When H2O on the unpassivated (10-10) face of wurtzite ZnO (non-dissociative adsorption, θ = 0.75 nm⁻²) is calculated with rev-vdW-DF2//r2SCAN+rVV10, the adsorption energy (negative if bound) is -1.14 eV.
We ran r2SCAN+rVV10 on a free-standing (-111) film of 5 cation layers cut from monoclinic (P21/c) Hf0.5Zr0.5O2 (Hf and Zr in alternate planes, with 1 HCl taken up on each face per 44 Å² cell) (remark: not checked against measurements) and found that its change from the bulk in the spacing between cation layers 1 and 2 (counted from the surface, mean of both faces) is -0.6 % and its change from the bulk in the spacing between cation layers 2 and 3 (counted from the surface, mean of both faces) is 0.1 %.
When the reaction Mo(N(CH3)2)4* → Mo(CH3NCH2)(N(CH3)2)3* + H* on Mo(111) is calculated with rev-vdW-DF2 (remark: this method puts whole depositions too far uphill), the reaction energy (each species adsorbed separately) is -1.06 eV.
We ran DFT-r2SCAN on one H substituting for O in amorphous In2O3 (+1 charge state, H–In bond lengths 1.81 Å and 2.21 Å, shortest H···O distance 2.53 Å) (remark: a learned potential made the glass; this method's wavenumbers just missed their lab check) and found that its highest harmonic wavenumber of H is 1432 cm-1 and its Bader charge of H is -0.43 e.
We ran DFT-r2SCAN on wurtzite GaN with Lu on 33.3% of the cation sites (stress-free, one quasi-random Ga32Lu16N48 cell) (remark: not checked against measurements) and found that its longitudinal sound speed along c at open circuit is 5.72 km/s.
We ran HISS on N on O's site in amorphous In-Ga-Zn oxide (In:Ga:Zn = 3:2:1) (remark: a learned potential made the glass; not checked against measurements, and a related check on crystals missed) and found that its standard deviation over sites of the reaction energy of filling the O vacancy (from ½N2, charge 0 when empty and -1 when filled, Fermi level at the conduction band minimum) is 0.51 eV and its standard deviation over sites of the reaction energy of filling the O vacancy (from ½N2, charge +2 when empty and -1 when filled, Fermi level at the conduction band minimum) is 0.67 eV.
When an O atom (of a hydroxyl; neighbours Ga at 1.92 Å (which has 5 O), In at 2.18 Å (5 O); H at 0.980 Å; 0.98 Å from the defect) at interstitial H (charge +1; as a hydroxyl; nearest metals Ga at 2.5 Å, In at 2.6 Å, Zn at 2.7 Å, Ga at 2.9 Å and Ga at 3.3 Å) in amorphous indium gallium zinc oxide with an atomic ratio of In:Ga:Zn = 1:3:2 is calculated with LAK on r2SCAN geometries (remark: such values missed their lab check; a learned potential made the glass), the quadrupole coupling C_Q of ¹⁷O is 6.61 MHz and the field-gradient asymmetry η is 0.86.
When one Cd atom on free-standing monolayer 1H-MoSe2 with one Mo vacancy (where it lands, in a periodic sheet of 80 atoms) is calculated with r2SCAN+rVV10, the highest filled level relative to the vacuum (on the atom's side) is -5.34 eV and the lowest empty level relative to the vacuum (on the atom's side) is -5.05 eV.
We ran r2SCAN+rVV10 on wurtzite GaN with Ca on 8.33% of the cation sites and Ta on 4.17% of the cation sites (stress-free, one quasi-random Ga42Ca4Ta2N48 cell) and found that its effective coordination number of Ga is 3.9, its mean bond length of Ga is 1.951 Å, its effective coordination number of Ca is 4.0, its mean bond length of Ca is 2.251 Å, its effective coordination number of Ta is 3.9 and its mean bond length of Ta is 1.941 Å.
When the gas-phase ion-pair formation e⁻ + Si(CH2tBu)Cl3 → Si(CH2tBu)Cl2⁺ + Cl⁻ + e⁻ is calculated with PBE0-D3(BJ)//ωB97X-D3(BJ) (remark: not checked against measurements), the thermochemical threshold energy at 0 K is 7.98 eV.
We ran PBEsol + transition-state theory with r2SCAN vibrations on TaSi2 (space group P6222) (0.2 at.% excess Ta) (remark: the same calculation in r2SCAN missed its lab check on diffusion in compounds; a lower path may exist) and found that its Arrhenius activation energy at 300 °C of the net-transport (not tracer) diffusivity of whole formula units (along c) is 1.98 eV, its log10 of the net-transport (not tracer) diffusivity of whole formula units in cm²/s at 100 °C (along c) is -29.8, its log10 of the net-transport (not tracer) diffusivity of whole formula units in cm²/s at 300 °C (along c) is -20.5 and its log10 of the net-transport (not tracer) diffusivity of whole formula units in cm²/s at 400 °C (along c) is -17.9.
When regular Ge–Ge bond near the Ge(001)/GeO2 interface (1.1 Å into the Ge from interface 1, total charge 0, reaction: Ge-Ge + H2O → Ge-OH + H-Ge) is calculated with DFT-r2SCAN (remark: one path at one site in one model; an end point may not be fully relaxed; only H's modes are counted; not checked against measurements), the zero-point correction to the forward barrier (with hydrogen) is -0.188 eV, the zero-point correction to the forward barrier (with deuterium) is -0.133 eV, the zero-point correction to the reverse barrier (with hydrogen) is -0.075 eV, the zero-point correction to the reverse barrier (with deuterium) is -0.053 eV, the zero-point correction to the reaction energy (with hydrogen) is -0.114 eV and the zero-point correction to the reaction energy (with deuterium) is -0.081 eV.